DFT results

am-HfO2 with a surface OH concentration of 6.7 per nm², C atom (in C3H9Si; bonded to 3 H and Si; one of 3 alike) of the adsorbed product of the step O-H* + SiMe3(NMe2) → O-SiMe3* + HNMe2, coverage 0.84 per nm²
functional: r2SCAN ΔSCF on r2SCAN+rVV10 geometries
remark: not checked against measurements; one small patch, and a learned potential made the glass; the product may have lower forms
initial-state part of the C 1s shift (relative to C bonded to 3 H and Si in gaseous SiMe3(NMe2)): -0.11 eV

adsorbate-free β-Si3N4(10-10), Cl atom (bonded to Si of the surface; one of 2 alike) of reacted ZrCl4 (split into Cl2Zr (on N and Si) and 2 × Cl (on Si)), coverage 0.76 per nm²
functional: r2SCAN ΔSCF on r2SCAN+rVV10 geometries
remark: its lab check passed, but had no case like this; other products may be lower
core-level Cl 2p3/2 binding energy (from the vacuum level of the adsorbate-free surface, calibrated to one measured line): 205.29 eV

the aqueous cleavage of the Si-O bond of Si(OH)3-OCH3 (a cluster model of deposited SiO2) by water (helped by H3PO4), 3 further explicit waters, etchant at 1 mol/L, associative path
functional: ωB97M-V/SMD//B3LYP-D4
remark: this method missed its lab check
Gibbs energy of the reactant complex relative to the separated reactants (25 °C): 24.2 kJ/mol
Gibbs energy of the first transition state relative to the separated reactants (Si-O forms and H transfer, 25 °C): 69.4 kJ/mol
Gibbs energy of the intermediate relative to the separated reactants (adduct, 25 °C): 64.7 kJ/mol
Gibbs energy of the product complex relative to the separated reactants (25 °C): 16.7 kJ/mol

perovskite-type SrZrO3 with 2 Ta on the Zr sublattice and 1 vacancy on the Sr sublattice per 8 formula units, lowest arrangement found, stress-free, space group P1, pseudocubic axes a ≤ b ≤ c
functional: PBEsol on r2SCAN+rVV10 geometries
remark: not checked against measurements
mean Born effective charge of Sr along a: 2.46 e
mean Born effective charge of Sr along b: 2.50 e
mean Born effective charge of Sr along c: 2.52 e
mean Born effective charge of Zr along a: 6.14 e
mean Born effective charge of Zr along b: 6.05 e
mean Born effective charge of Zr along c: 6.23 e

Ir(CH2CHCH2)(CO)3* dissociation to Ir(CH2CHCH)(CO)3* + H* on H/Ir(211) with an initial coverage of 5.5 H atoms/nm², 1.82 nm² cell
functional: harmonic transition-state theory on optB88-vdW//rev-vdW-DF2
remark: the same calculation in rev-vdW-DF2 missed its lab check on clean surfaces' barriers; an adsorbed state may be short-lived; it may split as it lands; may be too fast, as any rise to the separated fragments isn't counted
log10 of the forward rate constant in s⁻¹ (200 °C): 5.4
log10 of the forward rate constant in s⁻¹ (300 °C): 6.8
log10 of the forward rate constant in s⁻¹ (400 °C): 7.7

amorphous indium gallium zinc oxide with an atomic ratio of In:Ga:Zn = 3:1:1, O atom (neighbours Ga at 1.94 Å (which has 4 O), Zn at 2.06 Å (4 O), In at 2.20 Å (5 O), In at 2.40 Å (5 O); 2.63 Å from the defect) at an O vacancy (charge +2; the missing O was bonded to 3 In; nearest metals In at 2.2 Å, In at 2.5 Å, In at 3.1 Å, Ga at 3.5 Å and In at 3.5 Å)
functional: HSE06 on r2SCAN geometries
remark: such values missed their lab check; a learned potential made the glass; the sign means little, as η is near 1
quadrupole coupling C_Q of ¹⁷O: 3.71 MHz
field-gradient asymmetry η: 0.87

wurtzite GaN [P63mc], Pt on Ga's site, charge -1, 2 unpaired electrons, no free-carrier scattering, 1e20 defects/cm³, 300 K, relaxation-time approximation
functional: r2SCAN + T-matrix and Boltzmann transport
remark: this method missed its lab check on dopants that give free carriers; the defect's scattering is probably a little low; leaves out scattering by the defect's spin or reorientation
phonon frequency (below which 50% of the heat is carried): 4.4 THz
phonon mean free path (below which 50% of the heat is carried): 94 nm

Ga-Zn-O in the amorphous phase (Ga:Zn at. ratio 1:5), Zn atom (bonded to 4 O; 3.25 Å from the defect) at an O vacancy holding one H (charge +1; as H on metal; the missing O was bonded to 1 Ga and 2 Zn; nearest metals Ga at 1.8 Å, Zn at 1.9 Å, Zn at 2.4 Å, Zn at 3.3 Å and Zn at 3.6 Å)
functional: r2SCAN
remark: such values missed their lab check; a learned potential made the glass; the sign means little, as η is near 1
quadrupole coupling C_Q of ⁶⁷Zn: -25.7 MHz
field-gradient asymmetry η: 0.95

β-Ga2O3 [C2/m], Os on Ga's site, charge +1, spin 1, on the Ga site with 6 O at a mean 2.00 Å, about Cs symmetry, nucleus: O with 2 Ga at 1.88 Å and 1 Os at 1.96 Å, 1.96 Å from the atom with the most spin
functional: DD-PBE0 on HSE06 geometries
isotropic ¹⁷O hyperfine coupling a: -3.45 MHz
axial ¹⁷O hyperfine coupling b (A∥ = a + 2b): -6.19 MHz
quadrupole coupling eQVzz/h of ¹⁷O: 6.20 MHz
net spin on the atom (in its Voronoi cell): 0.133 electrons

pristine α-Al2O3(0001), surface O atom (bonded to 5 Al; 2.2 Å below the adsorbate-free surface's top heavy atom; one of 2 alike) beside reacted SF4 (split into F3S (on O) and F (on Al)), coverage 0.73 per nm²
functional: r2SCAN ΔSCF on r2SCAN+rVV10 geometries
remark: its lab check passed, but had no case like this; other products may be lower
core-level O 1s binding energy (from the vacuum level of the adsorbate-free surface, calibrated to one measured line): 535.65 eV
core-level O 1s binding-energy shift (relative to the substrate's own line): 0.31 eV
initial-state part of the O 1s shift (relative to the substrate's own line): 0.35 eV
final-state (screening) part of the O 1s shift (relative to the substrate's own line): -0.04 eV

clean Cu2O(111) surface, Si atom (bonded to N and 3 C) of intact adsorbed SiMe3(NMe2), coverage 0.81 per nm²
functional: r2SCAN ΔSCF on r2SCAN+rVV10 geometries
remark: not checked against measurements; another termination may be more stable; the surface is metastable, as it has a lower form
core-level Si 2p3/2 binding-energy shift (relative to Si bonded to N and 3 C in gaseous SiMe3(NMe2)): 0.45 eV
initial-state part of the Si 2p3/2 shift (relative to Si bonded to N and 3 C in gaseous SiMe3(NMe2)): 1.74 eV
final-state (screening) part of the Si 2p3/2 shift (relative to Si bonded to N and 3 C in gaseous SiMe3(NMe2)): -1.29 eV

otherwise clean InAs(110), reaction SiH3* → SiH2* + H* (decomposition of an adsorbed fragment; the group's H moves to a surface In atom that is two bonds from its site, and its Si atom bonds to a surface As atom that is bonded to its site) at two bonded surface atoms (In-SiH3 and As-H), 1.57 nm² cell
functional: RPBE//r2SCAN+rVV10
remark: not checked against measurements
reaction energy: 1.00 eV
reaction energy (to the product, at the best site found): 0.79 eV

Zn3MgSe4 [P-43m, cubic], substitutional Sn impurity at the Mg site, an ordered alloy
functional: HSE06
remark: a further charge may be stable
highest stable charge: 2 e
lowest stable charge: 0.00 e

β-phase ZrF4(100), ligand transfer F* + SiCl4 → Cl* + SiFCl3, which hands Cl to a top Zr atom (originally bonded to 6 F; already with 2 Cl in place of as many F), 1.54 nm² cell
functional: HSE06-D3(BJ)//r2SCAN+rVV10
remark: not checked against measurements; other bonds change too
reaction energy (from the separated reactants to the separated products): -0.31 eV

H-terminated Si(110) (one H per surface Si atom), etch step (*Si)(*SiH)2Si• + CF3I(g) → (*Si)(*SiH)2SiI + CF3(g) (the dangling bond taking I from CF3I), 1.25 nm² cell
functional: r2SCAN+rVV10
zero-point correction to the adsorption energy before reaction: 0 eV
zero-point correction to the reaction energy (from the separated reactants to the separated products): -0.02 eV

diffusion of the interstitial B along the (211) twin boundary in θ-CuAl2
functional: RPBE
remark: not checked against measurements
migration barrier (along [01-1]): 1.16 eV
migration barrier (in the plane, perpendicular to [01-1]): 1.16 eV
migration barrier in the easiest direction minus the bulk's: 0.90 eV
migration barrier in the easiest direction minus the bulk's, plus the segregation energy: 0.38 eV

low quartz (silicon dioxide), pair made of a substitutional S impurity at the O site and a substitutional C impurity at the O site, charge +1, spin 1/2, about C1 symmetry, nucleus: S with 1 C at 1.76 Å and 2 Si at 2.18 to 2.27 Å, part of the defect, 1.76 Å from the atom with the most spin
functional: PBEsol on HSE06 geometries
remark: the sign means little, as η is near 1
quadrupole coupling eQVzz/h of ³³S: 21.7 MHz

polar orthorhombic (Pca21) ZrO2 with Sc on 3.12% of the cation sites and Cl on 1.56% of the anion sites, stress-free, one quasi-random Zr31ScO63Cl cell, uniform polarization reversal through the tetragonal structure
functional: LDA
remark: not checked against measurements
switching barrier: 49.2 meV per formula unit
energy of the reversed state relative to the start, with the dopants left in place: 9.2 meV per formula unit
spontaneous polarization (half the charge switched along c): 55.7 μC/cm²

amorphous Ga-Zn oxide (Ga:Zn = 1:1), Ga atom (bonded to 4 O; 3.82 Å from the defect) at an O vacancy holding one H (charge +1; as H on metal; the missing O was bonded to 2 Ga and 1 Zn; nearest metals Ga at 1.8 Å, Zn at 2.1 Å, Ga at 2.8 Å, Zn at 2.9 Å and Ga at 3.2 Å)
functional: r2SCAN
remark: not checked against measurements; a learned potential made the glass; without the cell's charged background, about 0.2 eV higher per unit of positive charge; with the core hole its sign may differ
initial-state Ga 1s binding-energy shift (relative to its element's mean in the defect-free film): -0.20 eV
initial-state Ga 1s binding-energy shift (relative to the same atom without the defect): 0.02 eV

Si32C16O48H32 supercell representing OSG (SiCOH) with one CH2 bridge per three oxygen bridges, one HF molecule, at one cell's bottleneck, in a ring of 8 Si, 2 C and 6 O atoms, centred 2.17 Å from the nearest atom of the undisturbed glass, closest contact H to O 1.57 Å
functional: rev-vdW-DF2 on r2SCAN+rVV10 geometries
remark: not checked against measurements; the glass is a bond-switching model
barrier to permeation (highest point of the easiest path through the glass, relative to the free gas): 0.10 eV
barrier to diffusion (highest point of the easiest path through the glass, relative to the lowest site): 0.57 eV

Ge dangling bond (backed by two Ge and one O) with added O near the interface of GeO2 on Ge(001), 0.8 Å into the Ge from interface 1
functional: HSE06
remark: one site in one model; shallow levels aren't counted; a lower structure may be missing; the passivant also bonds to other atoms; includes a wider rearrangement of the stack; its depth differs with its charge
stable charge with the Fermi level at the VBM of Ge: 1 e
stable charge with the Fermi level at the CBM of Ge: -1 e

gas-phase insertion TiCpCl3 + SiF2 → Ti(SiClF2)CpCl2
functional: transition-state theory with Eckart tunneling on PW6B95-D3(BJ)//ωB97X-D3(BJ)
remark: the same calculation in ωB97M-V missed its lab check on rates; overstated, as the saddle lies below the reactants; may be far slower at low pressure
log10 of the rate constant in cm³ molecule⁻¹ s⁻¹ (100 °C, high-pressure limit): -15.0
log10 of the rate constant in cm³ molecule⁻¹ s⁻¹ (200 °C, high-pressure limit): -15.1
log10 of the rate constant in cm³ molecule⁻¹ s⁻¹ (300 °C, high-pressure limit): -15.2
log10 of the rate constant in cm³ molecule⁻¹ s⁻¹ (400 °C, high-pressure limit): -15.2

Rh(MeCp)(chd) adsorbed on Rh(111) precovered with 7.6 CO per nm², 1.57 nm² cell, chd: 1,3-cyclohexadiene
functional: rev-vdW-DF2
net Bader charge on the adsorbate: 0.63 e
work function change on adsorption: -1.85 eV
highest harmonic wavenumber of the adsorbate: 3118 cm-1

monoclinic zirconium oxide [P21/c, monoclinic], pair made of a F interstitial and a substitutional Nb impurity at the Zr site, charge -1, spin 1/2, about C1 symmetry
functional: DD-PBE0 on HSE06 geometries
net spin on all the F atoms: 0.00 electrons
net spin on all the Nb atoms: 0.76 electrons
net spin on all the O atoms: 0.19 electrons
net spin on all the Zr atoms: 0.04 electrons